Simulation summary

With r2SCAN meta-GGA, we obtain for Ge1 In1 O6 Ta1 [No. 163] a B/G of 2.19, a speed of sound (longitudinal) of 6.32 km/s, a speed of sound (transverse waves) of 3.36 km/s, an average sound velocity of 3.76 km/s, a ΘD of 498 K and a κL,min of 1.4 W/(m·K).
Calculations on V2WMo2 [C2/m] with r2SCAN meta-GGA (remark: metallic, and in good metals electrons carry most of the heat) yield a B/G of 2.64, a speed of sound (longitudinal) of 5.92 km/s, a speed of sound (transverse waves) of 2.97 km/s, an average sound velocity of 3.33 km/s, a ΘD of 405 K and a κL,min of 1.1 W/(m·K).
Calculations on Ba3Sc2WO9 [P-3m1] with r2SCAN meta-GGA yield a B/G of 1.59, a speed of sound (longitudinal) of 6.33 km/s, a speed of sound (transverse waves) of 3.70 km/s, an average sound velocity of 4.10 km/s, a ΘD of 507 K and a κL,min of 1.3 W/(m·K).
With r2SCAN meta-GGA, we obtain for La2Ru5Si4 [Fmmm] (remark: metallic, and in good metals electrons carry most of the heat) a B/G of 1.85, a speed of sound (longitudinal) of 5.93 km/s, a speed of sound (transverse waves) of 3.32 km/s, an average sound velocity of 3.70 km/s, a ΘD of 423 K and a κL,min of 1.0 W/(m·K).
Calculations on La2CuAuAl6 [P4mm] with r2SCAN meta-GGA (remark: metallic, and in good metals electrons carry most of the heat) yield a B/G of 1.58, a speed of sound (longitudinal) of 5.33 km/s, a speed of sound (transverse waves) of 3.12 km/s, an average sound velocity of 3.46 km/s, a ΘD of 378 K and a κL,min of 0.87 W/(m·K).
With r2SCAN+rVV10, we obtain for manganese selenide (MnSe) [No. 129] a B/G of 1.59, a speed of sound (longitudinal) of 3.04 km/s, a speed of sound (transverse waves) of 1.78 km/s, an average sound velocity of 1.97 km/s, a ΘD of 206 K and a κL,min of 0.45 W/(m·K). As measured, MnSe (cubic, Fm-3m) has a Debye temperature of 360 K.
Calculations on BaS4O13 [C2/c] with r2SCAN meta-GGA yield a B/G of 1.74, a speed of sound (longitudinal) of 3.58 km/s, a speed of sound (transverse waves) of 2.04 km/s, an average sound velocity of 2.27 km/s, a ΘD of 277 K and a κL,min of 0.71 W/(m·K).
Calculations on Cu1 Hf1 S4 Sc1 [No. 74] with r2SCAN meta-GGA yield a B/G of 2.18, a speed of sound (longitudinal) of 5.30 km/s, a speed of sound (transverse waves) of 2.83 km/s, an average sound velocity of 3.16 km/s, a ΘD of 346 K and a κL,min of 0.83 W/(m·K).
With r2SCAN meta-GGA, we obtain for Ni2 Rh1 Zn3 Zr3 [No. 189] (remark: metallic, and in good metals electrons carry most of the heat) a B/G of 3.15, a speed of sound (longitudinal) of 5.08 km/s, a speed of sound (transverse waves) of 2.40 km/s, an average sound velocity of 2.70 km/s, a ΘD of 320 K and a κL,min of 0.87 W/(m·K).
Calculations on Co3 F1 O5 [No. 10] with r2SCAN+U yield a B/G of 1.74, a speed of sound (longitudinal) of 7.81 km/s, a speed of sound (transverse waves) of 4.46 km/s, an average sound velocity of 4.95 km/s, a ΘD of 716 K and a κL,min of 2.2 W/(m·K).
With r2SCAN meta-GGA, we obtain for Co2 In1 Y3 [No. 123] (remark: metallic, and in good metals electrons carry most of the heat) a B/G of 1.56, a speed of sound (longitudinal) of 4.53 km/s, a speed of sound (transverse waves) of 2.66 km/s, an average sound velocity of 2.95 km/s, a ΘD of 314 K and a κL,min of 0.70 W/(m·K).
With r2SCAN+rVV10, we obtain for HgTaS2 [R-3m] (remark: metallic, and in good metals electrons carry most of the heat) a B/G of 1.83, a speed of sound (longitudinal) of 2.76 km/s, a speed of sound (transverse waves) of 1.55 km/s, an average sound velocity of 1.73 km/s, a ΘD of 185 K and a κL,min of 0.42 W/(m·K).
With r2SCAN meta-GGA, we obtain for Al5 Mn2 Ti1 [No. 139] (remark: metallic, and in good metals electrons carry most of the heat) a B/G of 1.18, a speed of sound (longitudinal) of 7.56 km/s, a speed of sound (transverse waves) of 4.77 km/s, an average sound velocity of 5.25 km/s, a ΘD of 640 K and a κL,min of 1.6 W/(m·K).
With r2SCAN meta-GGA, we obtain for Ni5 Pd1 S8 [No. 216] (remark: metallic, and in good metals electrons carry most of the heat) a B/G of 2.60, a speed of sound (longitudinal) of 5.73 km/s, a speed of sound (transverse waves) of 2.89 km/s, an average sound velocity of 3.24 km/s, a ΘD of 387 K and a κL,min of 1.0 W/(m·K).
With r2SCAN meta-GGA, we obtain for ordered SrAg2Sb0.5As1.5 [No. 115] (remark: metallic, and in good metals electrons carry most of the heat) a B/G of 4.40, a speed of sound (longitudinal) of 3.51 km/s, a speed of sound (transverse waves) of 1.46 km/s, an average sound velocity of 1.66 km/s, a ΘD of 173 K and a κL,min of 0.44 W/(m·K).
Calculations on M′-type neodymium tantalate with r2SCAN meta-GGA yield a B/G of 2.22, a speed of sound (longitudinal) of 5.60 km/s, a speed of sound (transverse waves) of 2.97 km/s, an average sound velocity of 3.32 km/s, a ΘD of 418 K and a κL,min of 1.1 W/(m·K).
Calculations on SnGeS2 [Pmn21] with r2SCAN+rVV10 yield a B/G of 1.38, a speed of sound (longitudinal) of 3.67 km/s, a speed of sound (transverse waves) of 2.23 km/s, an average sound velocity of 2.46 km/s, a ΘD of 259 K and a κL,min of 0.56 W/(m·K).
With r2SCAN meta-GGA, we obtain for Ta4InC2As [P-6m2] (remark: metallic, and in good metals electrons carry most of the heat) a B/G of 1.86, a speed of sound (longitudinal) of 5.11 km/s, a speed of sound (transverse waves) of 2.86 km/s, an average sound velocity of 3.18 km/s, a ΘD of 385 K and a κL,min of 0.99 W/(m·K).
With r2SCAN meta-GGA, we obtain for Ca5 Rh2 Zn5 [No. 12] (remark: metallic, and in good metals electrons carry most of the heat) a B/G of 2.29, a speed of sound (longitudinal) of 3.93 km/s, a speed of sound (transverse waves) of 2.06 km/s, an average sound velocity of 2.31 km/s, a ΘD of 241 K and a κL,min of 0.55 W/(m·K).
Calculations on Ca3Ga2N4 [C2/m] with r2SCAN meta-GGA yield a B/G of 1.63, a speed of sound (longitudinal) of 7.00 km/s, a speed of sound (transverse waves) of 4.07 km/s, an average sound velocity of 4.51 km/s, a ΘD of 552 K and a κL,min of 1.4 W/(m·K).
Calculations on As2 Ge1 Hf3 Ru3 [No. 189] with r2SCAN meta-GGA (remark: metallic, and in good metals electrons carry most of the heat) yield a B/G of 2.25, a speed of sound (longitudinal) of 5.24 km/s, a speed of sound (transverse waves) of 2.77 km/s, an average sound velocity of 3.09 km/s, a ΘD of 365 K and a κL,min of 0.94 W/(m·K).
Calculations on Pt4 Si4 Ti3 [No. 71] with r2SCAN meta-GGA (remark: metallic, and in good metals electrons carry most of the heat) yield a B/G of 2.39, a speed of sound (longitudinal) of 5.41 km/s, a speed of sound (transverse waves) of 2.81 km/s, an average sound velocity of 3.14 km/s, a ΘD of 377 K and a κL,min of 1.0 W/(m·K).
With r2SCAN meta-GGA, we obtain for La5 Y3 [No. 47] (remark: metallic, and in good metals electrons carry most of the heat) a B/G of 1.52, a speed of sound (longitudinal) of 3.07 km/s, a speed of sound (transverse waves) of 1.82 km/s, an average sound velocity of 2.01 km/s, a ΘD of 181 K and a κL,min of 0.34 W/(m·K).
Calculations on Mn2 O9 Sr3 W1 [No. 164] with r2SCAN+U (remark: metallic, and in good metals electrons carry most of the heat) yield a B/G of 1.81, a speed of sound (longitudinal) of 6.60 km/s, a speed of sound (transverse waves) of 3.72 km/s, an average sound velocity of 4.14 km/s, a ΘD of 535 K and a κL,min of 1.5 W/(m·K).
With r2SCAN meta-GGA, we obtain for cubic lanthanum oxide a B/G of 2.79, a speed of sound (longitudinal) of 5.46 km/s, a speed of sound (transverse waves) of 2.69 km/s, an average sound velocity of 3.02 km/s, a ΘD of 341 K and a κL,min of 0.87 W/(m·K). In experiments on La2O3 (P-3m1), the Debye temperature is 433 K.
Calculations on C4H12BN [No. 2] with r2SCAN+rVV10 yield a B/G of 1.91, a speed of sound (longitudinal) of 4.23 km/s, a speed of sound (transverse waves) of 2.35 km/s, an average sound velocity of 2.62 km/s, a ΘD of 404 K and a κL,min of 1.3 W/(m·K).
Calculations on Nb4Mn2In5 [P2/m] with r2SCAN meta-GGA (remark: metallic, and in good metals electrons carry most of the heat) yield a B/G of 1.73, a speed of sound (longitudinal) of 4.73 km/s, a speed of sound (transverse waves) of 2.70 km/s, an average sound velocity of 3.00 km/s, a ΘD of 336 K and a κL,min of 0.80 W/(m·K).
Calculations on Bi1 Hf1 Ti4 [No. 12] with r2SCAN meta-GGA (remark: metallic, and in good metals electrons carry most of the heat) yield a B/G of 1.83, a speed of sound (longitudinal) of 4.63 km/s, a speed of sound (transverse waves) of 2.60 km/s, an average sound velocity of 2.89 km/s, a ΘD of 321 K and a κL,min of 0.76 W/(m·K).
With r2SCAN+rVV10, we obtain for Ba3 P4 [No. 43] a B/G of 1.86, a speed of sound (longitudinal) of 4.00 km/s, a speed of sound (transverse waves) of 2.24 km/s, an average sound velocity of 2.49 km/s, a ΘD of 240 K and a κL,min of 0.49 W/(m·K).
With r2SCAN meta-GGA, we obtain for ordered ZnSe0.5S0.5 [No. 160] a B/G of 2.18, a speed of sound (longitudinal) of 4.91 km/s, a speed of sound (transverse waves) of 2.62 km/s, an average sound velocity of 2.93 km/s, a ΘD of 315 K and a κL,min of 0.74 W/(m·K).
Calculations on WMn2Pt9 [P4/mmm] with r2SCAN meta-GGA (remark: metallic, and in good metals electrons carry most of the heat) yield a B/G of 2.44, a speed of sound (longitudinal) of 4.48 km/s, a speed of sound (transverse waves) of 2.31 km/s, an average sound velocity of 2.59 km/s, a ΘD of 311 K and a κL,min of 0.83 W/(m·K).
With r2SCAN meta-GGA, we obtain for La2In3Ge3 [Pmmm] (remark: metallic, and in good metals electrons carry most of the heat) a B/G of 2.02, a speed of sound (longitudinal) of 3.83 km/s, a speed of sound (transverse waves) of 2.09 km/s, an average sound velocity of 2.33 km/s, a ΘD of 239 K and a κL,min of 0.53 W/(m·K).